CdVGeO5 (C2/c)
functional: r²SCAN
highest spin moment of any atom: 1.020 Bohr magnetons

NaYBi₆ (P4/mmm), -1% biaxial strain in the (001) plane
functional: PET-OMAD-S (machine-learned potential)
volume per atom: 29.0 Å³/atom

KBe3NiF9 (P-6c2)
functional: PBE+U
volume per atom: 13.3 Å³/atom

YSc2In2N5 (R3m)
functional: GGA-PBE
a-axis lattice constant: 3.318 angstrom
lattice constant c: 40.17 angstrom
density: 6.224 g cm⁻³
average nearest-neighbor distance ⟨dNN⟩: 2.319 angstrom
minimum first-shell distance around Y: 2.372 angstrom
longest Y–neighbour distance in the first coordination sphere: 2.390 angstrom